| Compound | Theory | Remark | Result |
|---|---|---|---|
| melt-quenched amorphous S-Sn-Si (10 at.% Sn and 5 at.% Si, balance S) | r²SCAN with HSE06's shift | a learned potential made the glass; this method failed a lab check: Tauc gap, between like materials | calculated Tauc gap 1.26 eV |
| melt-quenched amorphous lanthanum aluminum tantalum titanium oxide (Al/(La+Al+Ta+Ti) = 0.17, Ta/(La+Al+Ta+Ti) = 0.17, Ti/(La+Al+Ta+Ti) = 0.11) | r²SCAN with HSE06's shift | a learned potential made the glass | calculated Tauc gap 4.91 eV; refractive index at 633 nm 2.041 |
| melt-quenched amorphous zirconium tungsten oxide (W/(Zr+W) = 0.4) | r²SCAN with HSE06's shift | a learned potential made the glass | calculated Tauc gap 4.18 eV; refractive index at 633 nm 2.078 |
| melt-quenched amorphous Te-Se-Sb-Ge (31 at.% Se, 15 at.% Sb and 12 at.% Ge, balance Te) | r²SCAN with HSE06's shift | a learned potential made the glass; this method failed a lab check: Tauc gap, between like materials | calculated Tauc gap 0.952 eV |